Calculated properties

When VPd3Cu2 (P4/mmm) is calculated with r2SCAN, the electronic density of states near the Fermi level (within about 0.2 eV) is 0.762 states/eV per atom.
When Mg2Y3Au3Zn intermetallic (Amm2) is calculated with BEEF-vdW, the electronic density of states near the Fermi level (within about 0.2 eV) is 0.729 states/eV per atom.
We ran r2SCAN+SOC on a (100) slab of WAg intermetallic (Cmme) (4.7 Å thick layer) and found that its electronic density of states near the Fermi level (within about 0.2 eV) is 0.631 states/eV per atom.
When a (100) slab of barium ruthenium zinc phosphide BaRuZnP (P4/nmm) (4.0 Å thick layer) is calculated with r2SCAN, the electronic density of states near the Fermi level (within about 0.2 eV) is 0.952 states/eV per atom.
When a (110) film of Mg4Ag5Zn (about 9 Å thick, with Cd for the outermost Mg) is calculated with HSE06 (remark: doubtful), the electronic density of states near the Fermi level (within about 0.2 eV) is 0.242 states/eV per atom.
When a (001) slab of YZr5Zn6 intermetallic (Immm) (7.1 Å thick layer) is calculated with HSE06, the electronic density of states near the Fermi level (within about 0.2 eV) is 0.693 states/eV per atom.
We ran OFR2 on a (110) slab of Sc5As4S (I4/m) (12.0 Å thick layer) and found that its electronic density of states near the Fermi level (within about 0.2 eV) is 0.227 states/eV per atom.
We ran r2SCAN on a (110) slab of ordered Sr1.5Ca0.5Zn (P4mm) (8.1 Å thick layer) (remark: doubtful) and found that its electronic density of states near the Fermi level (within about 0.2 eV) is 0.910 states/eV per atom.
When CoPtSi2 (P21) is calculated with PBEsol, the electronic density of states near the Fermi level (within about 0.2 eV) is 0.405 states/eV per atom.
When a (10-10) slab of Mg3La3Ir2Au intermetallic (P-62m) (6.5 Å thick layer) is calculated with SOGGA, the electronic density of states near the Fermi level (within about 0.2 eV) is 0.668 states/eV per atom.
When the (11-20) surface of Hf2Ti2C3N (R-3m) (4.7 Å film) is calculated with HSE06, the electronic density of states near the Fermi level (within about 0.2 eV) is 0.246 states/eV per atom.
We ran TM on the (100) surface of AgAl8 (I4/mmm) (12.8 Å film) and found that its electronic density of states near the Fermi level (within about 0.2 eV) is 0.436 states/eV per atom.